Computed values

Al2In4Ba3 (No. 12)
functional: r2SCAN
Ba 5d partial density of states at the Fermi level per eV per Ba atom: 0.55
In 5s partial density of states at the Fermi level per eV per In atom: 0.007
In 5p partial density of states at the Fermi level per eV per In atom: 0.58
Al 3p partial density of states at the Fermi level per eV per Al atom: 0.38

Mn2Sr3O5Cl2 (No. 139)
functional: r2SCAN+U
Sr 4d partial density of states at the Fermi level per eV per Sr atom: 0.014
Mn 3d partial density of states at the Fermi level per eV per Mn atom: 0.48
O 2p partial density of states at the Fermi level per eV per O atom: 0.19
Cl 3p partial density of states at the Fermi level per eV per Cl atom: 0.027

BaSi3 (P63/mmc)
functional: r2SCAN
Ba 5d partial density of states at the Fermi level per eV per Ba atom: 0.27
Si 3p partial density of states at the Fermi level per eV per Si atom: 0.31

Sc4SbAs2Se (No. 10)
functional: r2SCAN
Sc 3d partial density of states at the Fermi level per eV per Sc atom: 0.46
Sb 5s partial density of states at the Fermi level per eV per Sb atom: 0.001
Sb 5p partial density of states at the Fermi level per eV per Sb atom: 0.081
As 4s partial density of states at the Fermi level per eV per As atom: 0.002
As 4p partial density of states at the Fermi level per eV per As atom: 0.050
Se 4p partial density of states at the Fermi level per eV per Se atom: 0.049

Mg4Hf (I4/mmm)
functional: r2SCAN
Hf 5d partial density of states at the Fermi level per eV per Hf atom: 1.28

GaNiTi (No. 187)
functional: r2SCAN
Ti 3d partial density of states at the Fermi level per eV per Ti atom: 0.77
Ni 3d partial density of states at the Fermi level per eV per Ni atom: 0.37
Ga 4s partial density of states at the Fermi level per eV per Ga atom: 0.014
Ga 4p partial density of states at the Fermi level per eV per Ga atom: 0.19

Sn2Ni4La (No. 140)
functional: r2SCAN
La 5d partial density of states at the Fermi level per eV per La atom: 0.60
La 4f partial density of states at the Fermi level per eV per La atom: 0.051
Ni 3d partial density of states at the Fermi level per eV per Ni atom: 0.55
Sn 5s partial density of states at the Fermi level per eV per Sn atom: 0.034
Sn 5p partial density of states at the Fermi level per eV per Sn atom: 0.34

Ir3Co (No. 221)
functional: r2SCAN
Co 3d partial density of states at the Fermi level per eV per Co atom: 0.87
Ir 5d partial density of states at the Fermi level per eV per Ir atom: 0.83

Ti2PdSn (P4/mmm)
functional: r2SCAN
Ti 3d partial density of states at the Fermi level per eV per Ti atom: 0.75
Pd 4d partial density of states at the Fermi level per eV per Pd atom: 0.23
Sn 5s partial density of states at the Fermi level per eV per Sn atom: 0.006
Sn 5p partial density of states at the Fermi level per eV per Sn atom: 0.21

CuMg11Y (No. 12)
functional: r2SCAN
Y 4d partial density of states at the Fermi level per eV per Y atom: 1.35
Cu 3d partial density of states at the Fermi level per eV per Cu atom: 0.048

CrS2O8Cl (No. 12)
functional: r2SCAN+U+rVV10
Cr 3d partial density of states at the Fermi level per eV per Cr atom: 0.80
S 3p partial density of states at the Fermi level per eV per S atom: 0.008
Cl 3p partial density of states at the Fermi level per eV per Cl atom: 1.67
O 2p partial density of states at the Fermi level per eV per O atom: 0.22

BaK5I6 (No. 12)
functional: r2SCAN+rVV10
Ba 5d partial density of states at the Fermi level per eV per Ba atom: 2.93
I 5p partial density of states at the Fermi level per eV per I atom: 0.029